Simulation summary

| compound | case | theory | remark | result |
|---|---|---|---|---|
| neutral Rh atom interacting with a neutral Xe atom in vacuum | lowest electronic state found, unrestricted calculation | scalar-relativistic r2SCAN | - | N_α − N_β at R = 0.35 Å 1; N_α − N_β at R = 0.4 Å 1; N_α − N_β at R = 0.45 Å 1; N_α − N_β at R = 0.5 Å 1; N_α − N_β at R = 0.6 Å 1; N_α − N_β at R = 0.7 Å 1 |
| an isolated pair of neutral O and Cl atoms | lowest electronic state found, spin-unrestricted | scalar-relativistic r2SCAN | - | N_α − N_β at R = 1.4 Å 1 |
| an isolated pair of neutral Tc and Rh atoms | lowest electronic state found, spin-unrestricted | scalar-relativistic r2SCAN | - | N_α − N_β at R = 0.9 Å 4; N_α − N_β at R = 1 Å 4; N_α − N_β at R = 1.1 Å 2; N_α − N_β at R = 1.2 Å 2; N_α − N_β at R = 1.3 Å 2; N_α − N_β at R = 1.8 Å 4 |
| neutral B atom interacting with a neutral Ta atom in vacuum | lowest electronic state found, unrestricted calculation | scalar-relativistic MP2 | unlike r2SCAN's | N_α − N_β at R = 0.25 Å 2; N_α − N_β at R = 0.35 Å 2; N_α − N_β at R = 0.7 Å 2; N_α − N_β at R = 0.8 Å 2; N_α − N_β at R = 1.8 Å 2 |
| neutral Ga atom interacting with a neutral Ir atom in vacuum | lowest electronic state found, unrestricted calculation | scalar-relativistic r2SCAN | - | N_α − N_β at R = 1.4 Å 0.00; N_α − N_β at R = 1.6 Å 2; N_α − N_β at R = 1.8 Å 2; N_α − N_β at R = 2 Å 2; N_α − N_β at R = 2.2 Å 2 |
| neutral Sr atom interacting with a neutral Cs atom in vacuum | lowest electronic state found, unrestricted calculation | scalar-relativistic LDA | unlike r2SCAN's | N_α − N_β at R = 1.5 Å 1 |
| an isolated pair of neutral K and Co atoms | lowest electronic state found, spin-unrestricted | scalar-relativistic r2SCAN | - | N_α − N_β at R = 0.2 Å 2; N_α − N_β at R = 0.25 Å 2; N_α − N_β at R = 0.3 Å 2; N_α − N_β at R = 0.35 Å 2; N_α − N_β at R = 0.4 Å 2; N_α − N_β at R = 0.45 Å 2 |
| pair of neutral Br atoms in vacuum | lowest electronic state found, unrestricted calculation | scalar-relativistic Hartree-Fock | unlike r2SCAN's | N_α − N_β at R = 0.4 Å 2 |
| pair of neutral V atoms in vacuum | lowest electronic state found, unrestricted calculation | scalar-relativistic ωB97M-V | unlike r2SCAN's | N_α − N_β at R = 1.3 Å 0.00 |
| neutral Ru atom interacting with a neutral Cs atom in vacuum | lowest electronic state found, unrestricted calculation | scalar-relativistic r2SCAN | - | N_α − N_β at R = 0.35 Å 1; N_α − N_β at R = 0.4 Å 1; N_α − N_β at R = 0.45 Å 1; N_α − N_β at R = 0.5 Å 1; N_α − N_β at R = 0.6 Å 1; N_α − N_β at R = 0.7 Å 1 |
| neutral Ti atom interacting with a neutral Xe atom in vacuum | lowest electronic state found, unrestricted calculation | scalar-relativistic LDA | unlike r2SCAN's | N_α − N_β at R = 0.3 Å 2; N_α − N_β at R = 0.35 Å 2; N_α − N_β at R = 1.5 Å 2; N_α − N_β at R = 1.8 Å 2; N_α − N_β at R = 2 Å 2 |
| an isolated pair of neutral O and In atoms | lowest electronic state found, spin-unrestricted | scalar-relativistic r2SCAN | - | N_α − N_β at R = 0.2 Å 1; N_α − N_β at R = 0.25 Å 1; N_α − N_β at R = 0.3 Å 1; N_α − N_β at R = 0.35 Å 1; N_α − N_β at R = 0.4 Å 1; N_α − N_β at R = 0.45 Å 1 |
| neutral C atom interacting with a neutral Rb atom in vacuum | lowest electronic state found, unrestricted calculation | scalar-relativistic Hartree-Fock | unlike r2SCAN's | N_α − N_β at R = 1.8 Å 3 |
| neutral K atom interacting with a neutral Sc atom in vacuum | lowest electronic state found, unrestricted calculation | scalar-relativistic r2SCAN | - | N_α − N_β at R = 0.6 Å 2; N_α − N_β at R = 0.7 Å 2; N_α − N_β at R = 0.8 Å 4; N_α − N_β at R = 0.9 Å 4; N_α − N_β at R = 1 Å 4; N_α − N_β at R = 1.1 Å 2 |
| neutral Co atom interacting with a neutral Te atom in vacuum | lowest electronic state found, unrestricted calculation | scalar-relativistic ωB97M-V | unlike r2SCAN's | N_α − N_β at R = 1.2 Å 1 |
| neutral Na atom interacting with a neutral P atom in vacuum | lowest electronic state found, unrestricted calculation | scalar-relativistic ωB97M-V | unlike r2SCAN's | N_α − N_β at R = 0.15 Å 0.00; N_α − N_β at R = 1.6 Å 0.00 |